[r²SCAN] La2VIr3P4 (lanthanum vanadium iridium phosphide) (P-4m2): incompressibility = 158 GPa
[r²SCAN] ZrCo2Ga3 (P6/mmm): incompressibility = 150 GPa
[r²SCAN] ScUS3 (scandium uranium sulfide) (Cmcm): incompressibility = 84 GPa
[r²SCAN] intermetallic LuZn12 (I4/mmm): incompressibility = 97 GPa
[r²SCAN] Ta2Nb5Ni6 (R-3m): incompressibility = 217 GPa
[r²SCAN] Y6TeO12 (R-3): incompressibility = 154 GPa
[r²SCAN] Ca2GaNbO6 (calcium gallium niobium oxide) (C2/m): incompressibility = 183 GPa
[r²SCAN] CoPd7 (Fm-3m): incompressibility = 182 GPa
[r²SCAN] Mg2Ni3Ge (magnesium nickel germanide) (P63/mmc): incompressibility = 132 GPa
[r²SCAN] Ca2Ga2SiO6(OH)2 (I-42m): incompressibility = 96 GPa
[r²SCAN] Lu2Cu(SO4)2(TeO3)2 (P-1): incompressibility = 50 GPa
[r²SCAN] Ba2Ni2Sn2N (barium nickel tin nitride) (C2/m): incompressibility = 47 GPa